First-principles data

r²SCAN gives ZnGa2SeS3 (space group P1) a bulk modulus of 50 GPa. r²SCAN predicts that CrRh4ZnGa2 (space group P4/mmm) has a states at the Fermi level of 0.62 per eV per atom. r²SCAN gives Pd3AuSn6 (space group R-3m) an elastic constant (C11) of 124 GPa, an elastic constant (C12) of 80.0 GPa, an elastic constant (C13) of 67.5 GPa, an elastic constant (C33) of 152 GPa, an elastic constant (C44) of 26.2 GPa and an elastic constant (C14) of 1.5 GPa. r2SCAN+U predicts that Cr(SO4)F (space group P-1) has an elastic constant (C45) of -20.9 GPa, an elastic constant (C46) of -14.3 GPa and an elastic constant (C56) of 7.4 GPa. r²SCAN predicts that Sc3Ru3Sn2Si (space group P-62m) has a resistivity times mean free path along worst axis of 768 ×10⁻¹⁶ Ω m². r2SCAN+rVV10 predicts that CsAuThSe3 (space group Cmcm) has an energy above hull of 0.0 meV/atom, a cohesive energy of 4.67 eV/atom, a density of 7.21 g/cm³ and a formation energy with spin-orbit coupling of -1.491 eV/atom. r2SCAN shifted to the HSE06 gap gives Ba4Ti11O26 (space group P1) an onset of direct absorption at 1 per μm of 4.45 eV, a calculated onset above band gap of 0.25 eV, an onset of direct absorption at 10 per μm of 4.75 eV, a direct absorption at 589 nm of 0.00 per μm and an efficiency of an ideal solar cell 0.5 μm thick by direct absorption of 0.0 %. r2SCAN+rVV10 predicts that CsCrSe3 (space group P-1) has a volume of 30.1 Å³ per atom.